DFT results

HSE06 on r2SCAN geometries gives a Zn atom (bonded to 5 O; to 4 O without the defect; 3.00 Å from the defect) at an O vacancy with one H 3.4 Å away (charge -1; as H on metal; the missing O was bonded to 3 In and 1 Zn; the metals nearest to the vacant site are Ga at 1.6 Å, In at 1.7 Å, In at 2.4 Å, Zn at 3.0 Å and In at 3.6 Å) in amorphous multicomponent oxide with In, Ga and Zn cations in a mole ratio of 2:1:1 (remark: such values missed their lab check; a learned potential made the glass; metals trap two of the electrons, and in HSE06 such forms are almost never as stable as charge +1) a quadrupole coupling C_Q of ⁶⁷Zn of -10.2 MHz.
HSE06 on r2SCAN geometries gives a Zn atom (bonded to 5 O; 3.62 Å from the defect) at an O vacancy holding one H (charge -1; as H on metal; the missing O was bonded to 2 Ga and 1 Zn; nearest metals Ga at 1.4 Å, Zn at 1.8 Å, Ga at 2.2 Å, Ga at 3.1 Å and Ga at 3.2 Å) in amorphous gallium zinc oxide with an atomic Ga:Zn ratio of 2:1 (remark: such values missed their lab check; a learned potential made the glass; metals trap two of the electrons; the sign means little, as η is near 1) a quadrupole coupling C_Q of ⁶⁷Zn of -18.2 MHz.
r²SCAN gives a Zn atom (with a share of the trapped electrons; neighbours O at 1.95, 1.99 and 1.99 Å; nearest metal Zn at 2.38 Å; 2.07 Å from the defect) at an O vacancy (charge 0; the missing O was bonded to 5 Zn; nearest metals Zn at 1.9 Å, Zn at 2.0 Å, Zn at 2.1 Å, Zn at 2.4 Å and Zn at 2.6 Å) in amorphous Ga-Zn oxide (Ga:Zn = 1:5) (remark: such values missed their lab check; a learned potential made the glass) a quadrupole coupling C_Q of ⁶⁷Zn of -14.6 MHz and a field-gradient asymmetry η of 0.75.
HSE06 on r2SCAN geometries gives a Zn atom (bonded to 4 O; 2.52 Å from the defect) at an O vacancy holding one H (charge -1; as H on metal; the missing O was bonded to 2 Ga and 1 Zn; nearest metals Ga at 1.7 Å, Zn at 1.9 Å, Ga at 2.5 Å, Zn at 3.2 Å and Ga at 3.3 Å) in amorphous In-Ga-Zn oxide (In:Ga:Zn = 1:3:6) (remark: such values missed their lab check; a learned potential made the glass; it may ionize in a larger cell; metals trap two of the electrons, and in HSE06 such forms are almost never as stable as charge +1; the sign means little, as η is near 1) a quadrupole coupling C_Q of ⁶⁷Zn of -35.6 MHz.
LAK on r2SCAN geometries predicts that a Zn atom (bonded to 4 O and 1 H; to 4 O without the defect; 1.79 Å from the defect) at interstitial H (charge -1; as H on metal; nearest metals Zn at 1.6 Å, Zn at 1.8 Å, Ga at 2.8 Å, Zn at 2.9 Å and Zn at 2.9 Å) in amorphous gallium zinc oxide with an atomic Ga:Zn ratio of 1:1 (remark: such values missed their lab check; a learned potential made the glass; usually not the lowest form at this charge) has a quadrupole coupling C_Q of ⁶⁷Zn of 25.7 MHz.
r²SCAN gives a Zn atom (bonded to 4 O; 3.32 Å from the defect) at an O vacancy holding one H (charge -1; as H on metal; the missing O was bonded to 3 In; nearest metals In at 1.7 Å, In at 1.9 Å, In at 2.2 Å, In at 3.3 Å and In at 3.7 Å) in amorphous indium zinc oxide with an atomic In:Zn ratio of 2:1 (remark: such values missed their lab check; a learned potential made the glass; it may ionize in a larger cell; metals trap two of the electrons, and in HSE06 such forms are almost never as stable as charge +1) a quadrupole coupling C_Q of ⁶⁷Zn of 20.2 MHz and a field-gradient asymmetry η of 0.76.
LAK on r2SCAN geometries gives a Zn atom (bonded to 4 O; 2.87 Å from the defect) at interstitial H (charge +1; as a hydroxyl; nearest metals Zn at 2.4 Å, Zn at 2.4 Å, Zn at 2.4 Å, Ga at 2.6 Å and Zn at 2.8 Å) in amorphous gallium zinc oxide with an atomic Ga:Zn ratio of 1:2 (remark: such values missed their lab check; a learned potential made the glass; includes a lasting rearrangement of the glass) a quadrupole coupling C_Q of ⁶⁷Zn of 27.4 MHz.
HSE06 on r2SCAN geometries predicts that a Zn atom (bonded to 4 O; 3.69 Å from the defect) at an O vacancy holding one H (charge +1; as H on metal; the missing O was bonded to 4 Zn; nearest metals Zn at 1.9 Å, Zn at 2.0 Å, Zn at 2.0 Å, Zn at 2.6 Å and In at 3.0 Å) in amorphous indium zinc oxide with an atomic In:Zn ratio of 1:5 (remark: such values missed their lab check; a learned potential made the glass) has a quadrupole coupling C_Q of ⁶⁷Zn of -39.7 MHz.
HSE06 on r2SCAN geometries predicts that a Zn atom (bonded to 4 O; 3.24 Å from the defect) at an O vacancy with one H 2.4 Å away (charge -1; as H on metal; the missing O was bonded to 1 In and 3 Zn; the metals nearest to the vacant site are In at 1.7 Å, Zn at 1.8 Å, Zn at 2.0 Å, Zn at 2.3 Å and In at 3.3 Å) in amorphous indium zinc oxide with an atomic In:Zn ratio of 1:3 (remark: such values missed their lab check; a learned potential made the glass; it may ionize in a larger cell; metals trap two of the electrons, and in HSE06 such forms are almost never as stable as charge +1; the sign means little, as η is near 1) has a quadrupole coupling C_Q of ⁶⁷Zn of 12.3 MHz.
r2SCAN with semicore states gives a Zn atom (bonded to 4 O at 1.87 to 2.11 Å) in amorphous multicomponent oxide with In, Ga and Zn cations in a mole ratio of 2:3:1 (quenched, defect-free, sample ID 4) (remark: such values missed their lab check; a learned potential made the glass) a quadrupole coupling C_Q of ⁶⁷Zn of 28.8 MHz.
LAK on r2SCAN geometries predicts that a Zn atom (bonded to 4 O; 3.46 Å from the defect) at an O vacancy (charge +2; the missing O was bonded to 4 Zn; nearest metals Zn at 2.0 Å, Zn at 2.1 Å, Zn at 2.3 Å, Zn at 2.5 Å and Zn at 3.5 Å) in amorphous indium zinc oxide with an atomic In:Zn ratio of 1:2 (remark: such values missed their lab check; a learned potential made the glass; includes a lasting rearrangement of the glass) has a quadrupole coupling C_Q of ⁶⁷Zn of -23.4 MHz.
LAK on r2SCAN geometries gives a Zn atom (bonded to 4 O; 3.88 Å from the defect) at an O vacancy holding one H (charge -1; as H on metal; the missing O was bonded to 3 In and 1 Ga; nearest metals Ga at 1.8 Å, In at 2.2 Å, In at 2.4 Å, In at 2.5 Å and Ga at 3.4 Å) in amorphous multicomponent oxide with In, Ga and Zn cations in a mole ratio of 2:1:2 (remark: such values missed their lab check; a learned potential made the glass; it may ionize in a larger cell; metals trap two of the electrons, and in HSE06 such forms are almost never as stable as charge +1) a quadrupole coupling C_Q of ⁶⁷Zn of 24.4 MHz.
LAK on r2SCAN geometries gives a Zn atom (bonded to 5 O; 3.77 Å from the defect) at interstitial H (charge +1; as a hydroxyl; nearest metals Zn at 2.5 Å, In at 2.5 Å, In at 2.8 Å, In at 2.9 Å and Ga at 2.9 Å) in amorphous multicomponent oxide with In, Ga and Zn cations in a mole ratio of 3:1:2 (remark: such values missed their lab check; a learned potential made the glass) a quadrupole coupling C_Q of ⁶⁷Zn of 28.0 MHz.
LAK on r2SCAN geometries predicts that a Zn atom (bonded to 4 O; 3.46 Å from the defect) at an O vacancy with one H 3.5 Å away (charge -1; as H on metal; the missing O was bonded to 3 In and 1 Ga; the metals nearest to the vacant site are In at 1.6 Å, In at 1.8 Å, In at 2.2 Å, Zn at 3.5 Å and Ga at 3.6 Å) in am-InGaZnO<sub>4</sub> (remark: such values missed their lab check; a learned potential made the glass; metals trap two of the electrons, and in HSE06 such forms are almost never as stable as charge +1) has a quadrupole coupling C_Q of ⁶⁷Zn of -14.4 MHz.
r2SCAN with semicore states predicts that a Zn atom (bonded to 5 O at 2.03 to 2.12 Å) in amorphous multicomponent oxide with In, Ga and Zn cations in a mole ratio of 5:1:3 (quenched, defect-free, sample ID 5) (remark: such values missed their lab check; a learned potential made the glass) has a quadrupole coupling C_Q of ⁶⁷Zn of 16.9 MHz.
r²SCAN gives a Zn atom (bonded to 4 O; 2.70 Å from the defect) at an O vacancy holding one H (charge -1; as H on metal; the missing O was bonded to 1 In and 2 Ga; nearest metals Ga at 1.9 Å, In at 2.0 Å, Ga at 2.5 Å, Zn at 2.7 Å and In at 3.1 Å) in amorphous multicomponent oxide with In, Ga and Zn cations in a mole ratio of 1:2:1 (remark: such values missed their lab check; a learned potential made the glass; metals trap two of the electrons, and in HSE06 such forms are almost never as stable as charge +1; includes a lasting rearrangement of the glass) a quadrupole coupling C_Q of ⁶⁷Zn of 13.0 MHz and a field-gradient asymmetry η of 0.66.